Relaxed structures from a DFT study of S on As's site in Ga7AlAs8 (F-43m)

They can include metastable forms and reference structures, such as a clean host or a free molecule. Learned potentials proposed many of the starting structures, and made any amorphous part.

A periodic cell (Al4As31Ga28S, charge +1), relaxed in r2SCAN with forces of up to 0.12 eV/Å left:
64
Lattice="0 11.3396 0 -11.3396 0 0 0 0 11.3396" pbc="T T T"
Al -5.669 0.004 0.005
Al -11.335 5.671 0.004
As -7.097 1.435 1.425
As -1.409 1.424 1.415
As -9.905 4.244 1.426
As -4.243 4.281 1.413
As -7.059 7.095 1.416
As -1.406 7.098 1.41
As -9.915 9.93 1.414
As -4.241 9.929 1.407
Ga -2.833 0.01 2.826
Ga -5.627 2.82 2.802
Ga 0.001 2.841 2.835
Ga -8.512 5.704 2.81
Ga -2.818 5.689 2.832
Ga -11.328 8.508 2.826
Ga -5.65 8.52 2.832
Ga -8.498 11.338 2.836
As -9.915 1.423 4.245
As -1.418 4.256 4.245
As -4.273 7.066 4.248
As -7.085 9.92 4.247
As -1.419 9.922 4.246
As -4.257 1.424 4.271
S -7.09 4.251 4.251
As -9.915 7.08 4.269
Al -5.701 5.637 5.637
Ga -8.52 2.82 5.691
Ga -2.824 2.841 5.671
Ga -0.01 5.668 5.665
Ga -8.499 8.514 5.672
Ga -2.842 8.498 5.665
Ga -5.672 11.328 5.665
Al 0 11.338 5.676
As -7.066 1.428 7.082
As -1.414 1.422 7.085
As -9.91 4.274 7.082
As -4.266 4.25 7.062
As -7.088 7.071 7.061
As -1.414 7.092 7.082
As -9.917 9.925 7.085
As -4.246 9.926 7.083
Ga -8.508 0.005 8.5
Ga -2.83 0.007 8.503
Ga -11.332 2.83 8.499
Ga -5.655 2.843 8.509
Ga -8.497 5.684 8.51
Ga -2.84 5.677 8.488
Ga -11.332 8.508 8.502
Ga -5.663 8.499 8.486
As -9.921 1.417 9.925
As -4.256 1.414 9.924
As -7.082 4.256 9.915
As -1.414 4.258 9.911
As -9.926 7.085 9.925
As -4.247 7.094 9.914
As -7.079 9.924 9.913
As -1.412 9.925 9.914
Ga 0 -0.001 11.335
Ga -8.499 2.842 11.325
Ga -2.831 2.83 11.33
Ga -5.665 5.676 11.319
Ga -8.508 8.507 11.332
Ga -2.826 8.511 11.33

A periodic cell (Al4As31Ga28S, charge -1), relaxed in r2SCAN with forces of up to 0.13 eV/Å left:
64
Lattice="0 11.3396 0 -11.3396 0 0 0 0 11.3396" pbc="T T T"
Ga -5.651 5.646 0
Al -5.71 0.098 0.105
Ga -8.407 2.816 0.071
As -1.419 1.398 1.403
As -9.954 4.226 1.379
As -4.189 4.25 1.373
As -7.097 7.064 1.421
As -1.374 7.139 1.389
As -4.273 9.918 1.4
As -9.888 9.955 1.431
As -6.928 1.64 1.634
Ga -8.421 0.076 2.793
Ga -0.023 2.833 2.837
Ga -2.8 5.707 2.763
Ga -8.7 5.778 2.766
Ga -5.668 8.493 2.837
Ga -0.019 8.582 2.841
Ga -2.826 11.297 2.82
Ga -5.378 3.295 3.328
As -9.947 1.386 4.237
As -1.436 4.25 4.248
As -4.291 7.01 4.221
As -7.085 9.926 4.242
As -4.153 1.367 4.255
As -10.005 7.171 4.268
As -1.451 9.917 4.273
S -7.867 4.724 4.67
Al -5.679 5.205 5.219
Ga -5.636 11.338 5.638
Ga -2.776 2.76 5.71
Ga -0.016 5.66 5.672
Ga -8.431 8.445 5.691
Ga -2.897 8.46 5.663
Al -11.333 11.302 5.687
Ga -8.67 2.799 5.752
As -7.077 1.437 7.044
As -4.273 4.207 7.014
As -6.944 6.971 6.968
As -1.36 1.384 7.145
As -1.441 7.085 7.088
As -9.882 9.892 7.074
As -4.279 9.903 7.1
As -10.004 4.247 7.183
Ga -8.448 5.709 8.438
Ga -8.502 0.011 8.498
Ga -5.662 2.841 8.498
Ga -2.9 5.663 8.46
Ga -11.328 8.501 8.498
Ga -5.734 8.483 8.486
Ga -2.848 11.324 8.503
Ga -0.009 2.829 8.592
As -4.274 1.396 9.927
As -7.087 4.26 9.911
As -1.456 4.273 9.909
As -9.901 7.073 9.902
As -4.281 7.097 9.909
As -1.412 9.919 9.918
As -9.871 1.431 9.97
As -7.076 9.976 9.957
Ga -2.832 2.821 11.308
Al -0.009 5.68 11.308
Ga -8.509 8.516 11.329
Ga -2.847 8.505 11.32
Ga -11.315 11.336 11.336

A periodic cell (Al4As31Ga28S, charge +1), relaxed in r2SCAN:
64
Lattice="0 11.3396 0 -11.3396 0 0 0 0 11.3396" pbc="T T T"
Ga -11.326 0.015 0.01
Ga -8.51 2.831 0.006
Ga -5.671 5.671 0.008
Al -0.01 5.654 0.005
Ga -2.85 8.491 0.009
Al -5.687 11.331 0.004
As -7.086 1.42 1.418
As -1.435 1.407 1.407
As -9.92 4.254 1.417
As -4.253 4.251 1.417
As -7.091 7.089 1.418
As -1.405 7.098 1.41
As -9.933 9.907 1.408
As -4.243 9.935 1.408
Ga -8.51 0.009 2.828
Ga -11.332 2.831 2.827
Ga -5.672 2.837 2.836
Ga -8.504 5.668 2.836
Ga -2.843 5.677 2.832
Ga -5.663 8.497 2.832
Ga -0.003 8.506 2.844
Ga -2.836 11.338 2.843
As -7.088 4.253 4.249
As -7.089 9.922 4.25
As -9.929 1.412 4.254
As -4.256 1.414 4.253
As -1.417 4.252 4.251
As -9.925 7.086 4.253
As -4.262 7.078 4.26
As -1.419 9.923 4.251
Ga -5.666 0.002 5.675
Ga -8.504 2.836 5.659
Ga -2.842 2.831 5.672
Ga -11.338 5.676 5.675
Al -5.679 5.661 5.674
Ga -8.51 8.498 5.673
Ga -2.838 8.503 5.655
Al -0.005 11.336 5.662
As -7.085 1.423 7.083
As -1.399 1.414 7.092
As -9.917 4.255 7.083
As -4.251 4.253 7.086
As -7.087 7.089 7.087
As -1.435 7.098 7.098
As -9.928 9.941 7.092
As -4.243 9.906 7.098
Ga -8.492 0.003 8.5
Ga -2.847 0.021 8.488
Ga -11.338 2.85 8.501
Ga -5.66 2.831 8.501
Ga -8.512 5.682 8.501
Ga -2.835 5.66 8.505
Ga -11.324 8.496 8.492
Ga -5.681 8.506 8.506
As -9.931 1.41 9.904
As -4.253 1.399 9.943
As -7.091 4.252 9.919
As -1.419 4.252 9.919
As -9.944 7.09 9.944
As -4.25 7.091 9.91
As -7.09 9.923 9.919
S -1.428 9.913 9.927
Ga -2.838 2.843 11.333
Ga -8.499 8.504 11.333

A periodic cell (Al8As63Ga56S, charge +1), relaxed in r2SCAN:
128
Lattice="-11.3396 0 11.3396 0 11.3396 11.3396 -11.3396 11.3396 0" pbc="T T T"
Ga -5.67 5.668 0.007
Ga -8.502 8.504 0
Ga -11.338 11.34 0.002
As -1.415 1.418 1.419
As -4.252 4.249 1.419
As -7.089 7.086 1.419
As -9.921 9.923 1.42
Ga -5.675 2.836 2.837
Ga -0.01 2.839 2.838
Ga -8.504 5.665 2.837
Ga -2.841 5.673 2.834
Ga -11.341 8.505 2.838
Ga -5.666 8.497 2.834
Ga -14.174 11.339 2.838
Ga -8.501 11.328 2.84
As -9.916 12.764 4.244
As -4.254 1.417 4.251
As -7.086 4.255 4.254
As -1.426 4.252 4.254
As -9.922 7.086 4.251
As -4.255 7.085 4.257
As -12.761 9.919 4.255
As -7.087 9.913 4.254
Ga -5.671 0.006 5.669
Ga -8.503 2.837 5.665
Ga -2.843 2.833 5.674
Ga -11.333 5.668 5.67
Al -5.671 5.668 5.669
Ga -0.014 5.667 5.668
Ga -8.507 8.498 5.674
Ga -2.836 8.502 5.667
Al -11.341 11.338 5.676
Ga -5.671 11.324 5.669
Ga -8.532 14.148 5.707
As -7.09 1.418 7.087
As -9.921 4.25 7.088
As -4.253 4.256 7.087
As -12.754 7.084 7.083
As -7.083 7.086 7.085
As -1.416 7.088 7.088
As -15.595 9.925 7.084
As -9.923 9.921 7.085
As -4.25 9.922 7.09
As -12.758 12.756 7.083
As -7.068 12.761 7.087
As -9.919 15.61 7.089
Ga -11.341 2.837 8.506
Ga -5.667 2.834 8.497
Ga -8.505 5.673 8.498
Ga -2.836 5.667 8.504
Ga -11.341 8.505 8.505
Ga -5.673 8.503 8.504
Ga -19.842 11.339 8.505
Ga -14.175 11.34 8.506
Ga -8.515 11.337 8.506
Ga -2.833 11.342 8.507
Ga -11.344 14.163 8.507
Ga -5.663 14.18 8.519
Ga -8.499 17.016 8.519
Ga -11.337 19.845 8.506
As -9.923 1.417 9.924
As -12.761 4.255 9.919
As -7.087 4.253 9.915
As -15.597 7.084 9.926
As -9.923 7.084 9.922
As -4.251 7.088 9.923
As -18.426 9.918 9.919
As -12.757 9.924 9.922
As -7.085 9.923 9.923
As -1.416 9.923 9.924
As -15.597 12.758 9.922
As -9.921 12.759 9.927
As -4.251 12.755 9.926
As -12.756 15.595 9.923
As -7.088 15.591 9.929
As -9.924 18.428 9.926
Ga -14.173 2.837 11.34
Ga -8.502 2.838 11.328
Al -11.341 5.676 11.338
Ga -5.672 5.667 11.326
Ga -14.175 8.506 11.338
Ga -8.514 8.505 11.337
Al -17.003 11.337 11.337
Ga -11.341 11.337 11.34
Al -5.669 11.339 11.34
Ga -14.173 14.165 11.336
Al -11.338 17.009 11.341
Ga -14.173 19.845 11.343
Ga -8.505 14.174 11.35
As -9.914 4.243 12.764
As -12.759 7.083 12.755
As -7.069 7.085 12.763
As -15.596 9.921 12.757
As -9.919 9.925 12.761
As -4.25 9.925 12.756
As -18.437 12.763 12.762
As -12.753 12.76 12.76
As -7.081 12.755 12.754
As -15.591 15.61 12.762
As -9.923 15.597 12.756
As -12.753 18.428 12.755
Ga -16.968 14.142 14.145
Ga -8.532 5.706 14.151
Ga -11.344 8.505 14.164
Ga -5.662 8.518 14.18
Ga -14.173 11.335 14.164
Ga -8.504 11.351 14.175
Ga -11.329 14.175 14.175
Ga -14.16 17.017 14.181
As -9.919 7.089 15.612
As -12.756 9.923 15.596
As -7.088 9.927 15.591
As -15.59 12.759 15.613
As -9.925 12.755 15.598
S -18.419 15.6 15.6
As -12.752 15.591 15.591
As -15.613 18.407 15.587
Ga -8.499 8.519 17.018
Al -11.339 11.34 17.01
Ga -14.16 14.18 17.018
Al -17.035 16.985 16.986
Ga -14.184 19.835 17.015
As -9.925 9.925 18.43
As -12.754 12.754 18.429
As -15.612 15.586 18.409
As -18.432 18.408 18.409
Ga -14.184 17.016 19.836
Ga -17.003 19.836 19.836

A periodic cell (Al4As31Ga28S, charge +1), relaxed in HSE06 with forces of up to 0.11 eV/Å left:
64
Lattice="0 11.3396 0 -11.3396 0 0 0 0 11.3396" pbc="T T T"
Al -5.669 0.004 0.005
Al -11.335 5.671 0.004
As -7.097 1.435 1.425
As -1.409 1.424 1.415
As -9.905 4.244 1.426
As -4.243 4.281 1.413
As -7.059 7.095 1.416
As -1.406 7.098 1.41
As -9.915 9.93 1.414
As -4.241 9.929 1.407
Ga -2.833 0.01 2.826
Ga -5.627 2.82 2.802
Ga 0.001 2.841 2.835
Ga -8.512 5.704 2.81
Ga -2.818 5.689 2.832
Ga -11.328 8.508 2.826
Ga -5.65 8.52 2.832
Ga -8.498 11.338 2.836
As -9.915 1.423 4.245
As -1.418 4.256 4.245
As -4.273 7.066 4.248
As -7.085 9.92 4.247
As -1.419 9.922 4.246
As -4.257 1.424 4.271
S -7.09 4.251 4.251
As -9.915 7.08 4.269
Al -5.701 5.637 5.637
Ga -8.52 2.82 5.691
Ga -2.824 2.841 5.671
Ga -0.01 5.668 5.665
Ga -8.499 8.514 5.672
Ga -2.842 8.498 5.665
Ga -5.672 11.328 5.665
Al 0 11.338 5.676
As -7.066 1.428 7.082
As -1.414 1.422 7.085
As -9.91 4.274 7.082
As -4.266 4.25 7.062
As -7.088 7.071 7.061
As -1.414 7.092 7.082
As -9.917 9.925 7.085
As -4.246 9.926 7.083
Ga -8.508 0.005 8.5
Ga -2.83 0.007 8.503
Ga -11.332 2.83 8.499
Ga -5.655 2.843 8.509
Ga -8.497 5.684 8.51
Ga -2.84 5.677 8.488
Ga -11.332 8.508 8.502
Ga -5.663 8.499 8.486
As -9.921 1.417 9.925
As -4.256 1.414 9.924
As -7.082 4.256 9.915
As -1.414 4.258 9.911
As -9.926 7.085 9.925
As -4.247 7.094 9.914
As -7.079 9.924 9.913
As -1.412 9.925 9.914
Ga 0 -0.001 11.335
Ga -8.499 2.842 11.325
Ga -2.831 2.83 11.33
Ga -5.665 5.676 11.319
Ga -8.508 8.507 11.332
Ga -2.826 8.511 11.33

A periodic cell (Al4As31Ga28S, net moment 1 μB), relaxed in HSE06:
64
Lattice="0 11.3396 0 -11.3396 0 0 0 0 11.3396" pbc="T T T"
Al -5.669 0.003 0.006
Al -11.336 5.668 0.004
As -7.093 1.435 1.419
As -1.411 1.421 1.414
As -9.904 4.248 1.42
As -4.247 4.275 1.413
As -7.063 7.092 1.414
As -1.407 7.095 1.408
As -9.918 9.928 1.412
As -4.243 9.929 1.407
Ga -2.835 0.001 2.832
Ga -5.637 2.816 2.821
Ga -0.002 2.838 2.83
Ga -8.519 5.698 2.824
Ga -2.826 5.683 2.831
Ga -11.337 8.505 2.833
Ga -5.656 8.513 2.832
Ga -8.501 11.336 2.83
As -9.909 1.429 4.239
As -1.411 4.261 4.242
As -4.272 7.066 4.248
As -7.079 9.927 4.242
As -1.415 9.925 4.247
As -4.243 1.427 4.265
S -7.082 4.256 4.263
As -9.911 7.095 4.264
Al -5.705 5.633 5.64
Al -11.337 0.001 5.67
Ga -8.521 2.818 5.698
Ga -2.82 2.843 5.669
Ga -0.007 5.675 5.666
Ga -8.496 8.518 5.67
Ga -2.845 8.494 5.671
Ga -5.665 11.331 5.665
As -7.064 1.427 7.079
As -1.409 1.423 7.08
As -9.911 4.276 7.079
As -4.265 4.252 7.058
As -7.087 7.072 7.058
As -1.416 7.092 7.083
As -9.917 9.93 7.081
As -4.247 9.924 7.084
Ga -8.508 0.002 8.503
Ga -2.832 0.004 8.501
Ga -11.335 2.83 8.502
Ga -5.656 2.838 8.507
Ga -8.502 5.684 8.508
Ga -2.844 5.67 8.493
Ga -11.336 8.506 8.501
Ga -5.671 8.495 8.492
As -9.914 1.424 9.919
As -4.253 1.414 9.923
As -7.078 4.261 9.908
As -1.41 4.261 9.913
As -9.926 7.087 9.924
As -4.245 7.096 9.911
As -7.076 9.929 9.915
As -1.41 9.928 9.912
Ga -11.337 0.002 11.335
Ga -8.496 2.844 11.323
Ga -2.834 2.828 11.337
Ga -5.665 5.675 11.323
Ga -8.51 8.504 11.338
Ga -2.828 8.509 11.331

A periodic cell (Al4As31Ga28S, charge -1), relaxed in HSE06:
64
Lattice="0 11.3396 0 -11.3396 0 0 0 0 11.3396" pbc="T T T"
Ga -11.311 0.001 0.002
Al -5.709 0.099 0.11
Ga -8.411 2.815 0.077
As -1.418 1.404 1.402
As -9.963 4.23 1.381
As -4.197 4.245 1.371
As -7.089 7.063 1.422
As -1.369 7.138 1.394
As -4.268 9.91 1.395
As -9.879 9.958 1.431
As -6.916 1.648 1.641
Ga -8.417 0.082 2.797
Ga -0.03 2.836 2.844
Ga -2.807 5.705 2.76
Ga -8.697 5.777 2.767
Ga -5.668 8.495 2.84
Ga -0.016 8.589 2.843
Ga -2.825 11.296 2.811
Ga -5.372 3.295 3.337
As -9.952 1.386 4.237
As -1.448 4.253 4.249
As -4.292 7.013 4.221
As -7.092 9.921 4.247
As -4.154 1.359 4.253
As -10.005 7.166 4.265
As -1.458 9.915 4.274
S -7.858 4.718 4.663
Al -5.671 5.201 5.214
Ga -5.642 11.338 5.636
Ga -8.669 2.801 5.749
Ga -2.78 2.757 5.71
Ga -0.018 5.655 5.668
Ga -8.443 8.446 5.698
Ga -2.901 8.461 5.666
Al -11.337 11.298 5.685
As -7.074 1.443 7.043
As -4.273 4.212 7.014
As -6.945 6.967 6.962
As -1.355 1.384 7.147
As -1.444 7.079 7.081
As -9.889 9.898 7.085
As -4.283 9.906 7.096
As -9.996 4.252 7.178
Ga -8.449 5.714 8.444
Ga -8.495 0.014 8.498
Ga -5.657 2.842 8.498
Ga -2.899 5.662 8.463
Ga -5.731 8.475 8.483
Ga 0 8.498 8.493
Ga -2.847 11.318 8.501
Ga -0.008 2.836 8.595
As -4.275 1.39 9.921
As -7.091 4.252 9.91
As -1.461 4.274 9.915
As -9.903 7.085 9.899
As -4.277 7.093 9.913
As -1.402 9.927 9.92
As -9.871 1.431 9.965
As -7.068 9.974 9.956
Ga -2.838 2.815 11.307
Ga -5.654 5.64 11.335
Al -0.009 5.683 11.303
Ga -8.502 8.514 11.331
Ga -2.838 8.503 11.314

A periodic cell (Al4As31Ga28S, charge +1), relaxed in DD-RSH-CAM:
64
Lattice="0 11.3396 0 -11.3396 0 0 0 0 11.3396" pbc="T T T"
Al -5.668 0.004 0.005
Al -11.335 5.671 0.004
As -7.092 1.429 1.42
As -1.409 1.424 1.415
As -9.911 4.249 1.422
As -4.243 4.282 1.412
As -7.058 7.095 1.415
As -1.401 7.092 1.406
As -9.915 9.93 1.414
As -4.248 9.934 1.403
Ga -2.833 0.009 2.825
Ga -5.628 2.82 2.802
Ga 0 2.84 2.836
Ga -8.512 5.703 2.81
Ga -2.819 5.689 2.833
Ga -11.329 8.509 2.826
Ga -5.65 8.519 2.833
Ga -8.498 11.338 2.837
As -9.918 1.419 4.249
As -1.418 4.257 4.245
As -7.084 9.92 4.247
As -4.256 1.426 4.27
S -7.085 4.256 4.257
As -9.913 7.081 4.268
As -4.276 7.062 4.251
As -1.414 9.927 4.253
Al -5.7 5.638 5.637
Al 0 -0.001 5.676
Ga -8.52 2.819 5.692
Ga -2.824 2.841 5.671
Ga -0.01 5.668 5.665
Ga -8.499 8.514 5.673
Ga -2.843 8.497 5.666
Ga -5.672 11.329 5.665
As -7.065 1.428 7.081
As -1.41 1.416 7.08
As -9.911 4.274 7.081
As -4.272 4.255 7.057
As -7.084 7.065 7.056
As -1.414 7.092 7.081
As -9.923 9.93 7.08
As -4.246 9.927 7.082
Ga -8.508 0.004 8.5
Ga -2.831 0.007 8.504
Ga -11.333 2.83 8.499
Ga -5.655 2.842 8.509
Ga -8.497 5.683 8.511
Ga -2.839 5.676 8.488
Ga -11.332 8.508 8.502
Ga -5.664 8.5 8.486
As -9.92 1.419 9.924
As -4.26 1.411 9.928
As -7.081 4.256 9.915
As -1.409 4.262 9.918
As -9.929 7.082 9.928
As -4.246 7.095 9.912
As -7.074 9.928 9.919
As -1.411 9.926 9.914
Ga 0 -0.001 11.335
Ga -8.499 2.842 11.326
Ga -2.832 2.829 11.331
Ga -5.665 5.677 11.319
Ga -8.509 8.506 11.333
Ga -2.826 8.511 11.331

A periodic cell (Al4As31Ga28S, charge -1), relaxed in DD-RSH-CAM:
64
Lattice="0 11.3396 0 -11.3396 0 0 0 0 11.3396" pbc="T T T"
Ga -11.309 0 0.001
Al -5.713 0.102 0.116
Ga -8.405 2.812 0.079
As -1.417 1.404 1.401
As -9.964 4.228 1.376
As -4.206 4.239 1.373
As -7.087 7.061 1.423
As -1.365 7.136 1.393
As -4.273 9.912 1.39
As -9.874 9.959 1.431
As -6.903 1.657 1.649
Ga -8.412 0.085 2.793
Ga -0.031 2.836 2.845
Ga -2.812 5.704 2.759
Ga -8.695 5.773 2.765
Ga -5.669 8.495 2.842
Ga -0.014 8.591 2.843
Ga -2.827 11.296 2.808
Ga -5.386 3.298 3.341
As -9.953 1.381 4.237
As -4.162 1.361 4.246
As -1.452 4.254 4.249
As -4.297 7.009 4.228
As -7.095 9.921 4.246
As -10.004 7.165 4.265
As -1.458 9.919 4.278
S -7.856 4.723 4.665
Al -5.674 5.201 5.218
Ga -5.644 11.338 5.633
Ga -8.665 2.802 5.743
Ga -2.785 2.756 5.709
Ga -0.016 5.653 5.668
Ga -8.439 8.441 5.699
Ga -2.903 8.462 5.667
Al -11.335 11.297 5.686
As -7.071 1.446 7.04
As -4.276 4.218 7.012
As -6.932 6.96 6.954
As -1.352 1.383 7.144
As -1.444 7.079 7.081
As -9.888 9.898 7.081
As -4.286 9.906 7.097
As -9.994 4.251 7.178
Ga -8.445 5.716 8.438
Ga -8.493 0.017 8.495
Ga -5.657 2.844 8.498
Ga -2.901 5.664 8.464
Ga -5.734 8.476 8.485
Ga 0.001 8.498 8.493
Ga -2.848 11.317 8.5
Ga -0.007 2.835 8.599
As -4.281 1.385 9.925
As -7.094 4.253 9.908
As -1.46 4.279 9.918
As -9.903 7.08 9.901
As -4.28 7.094 9.914
As -1.401 9.927 9.92
As -9.866 1.431 9.967
As -7.064 9.981 9.96
Ga -2.84 2.813 11.308
Ga -5.656 5.638 11.335
Al -0.008 5.682 11.304
Ga -8.499 8.514 11.331
Ga -2.838 8.502 11.314

A periodic cell (Al4As31Ga28S, net moment 1 μB), relaxed in DD-RSH-CAM:
64
Lattice="0 11.3396 0 -11.3396 0 0 0 0 11.3396" pbc="T T T"
Ga -11.333 0.005 0
Ga -2.834 2.833 -0.001
Al 0.001 5.666 0.004
Ga -8.507 8.504 0
Al -5.673 11.338 0.002
As -7.082 1.43 1.415
As -1.415 1.421 1.414
As -9.907 4.256 1.415
As -4.253 4.267 1.419
As -7.073 7.084 1.419
As -1.405 7.09 1.406
As -9.917 9.924 1.416
As -4.248 9.935 1.407
Ga -8.5 0.001 2.826
Ga -11.338 2.839 2.825
Ga -5.645 2.817 2.833
Ga -8.522 5.693 2.835
Ga -2.83 5.683 2.828
Ga -5.656 8.508 2.827
Ga -0.001 8.507 2.837
Ga -2.83 11.337 2.837
As -9.91 1.429 4.245
As -1.411 4.26 4.24
As -7.077 9.928 4.24
As -4.241 1.426 4.256
S -7.077 4.263 4.273
As -9.912 7.098 4.257
As -4.282 7.058 4.254
As -1.407 9.93 4.257
Al -5.71 5.63 5.646
Al -11.335 0.004 5.671
Ga -8.517 2.822 5.697
Ga -2.821 2.842 5.665
Ga -0.003 5.68 5.66
Ga -8.496 8.518 5.665
Ga -2.846 8.492 5.668
Ga -5.659 11.336 5.661
As -7.064 1.429 7.074
As -1.406 1.42 7.078
As -9.911 4.275 7.073
As -4.269 4.255 7.054
As -7.083 7.071 7.055
As -1.417 7.088 7.081
As -9.919 9.933 7.078
As -4.251 9.92 7.079
Ga -8.506 0.007 8.502
Ga -2.836 0.004 8.498
Ga -11.332 2.834 8.501
Ga -5.655 2.838 8.505
Ga -8.5 5.684 8.504
Ga -2.844 5.667 8.494
Ga -11.334 8.504 8.499
Ga -5.67 8.494 8.495
As -9.914 1.426 9.918
As -4.256 1.412 9.93
As -7.077 4.262 9.912
As -1.405 4.263 9.915
As -9.926 7.082 9.929
As -4.244 7.093 9.91
As -7.077 9.931 9.914
As -1.409 9.931 9.914
Ga -8.494 2.843 11.326
Ga -5.662 5.677 11.329
Ga -2.829 8.511 11.331
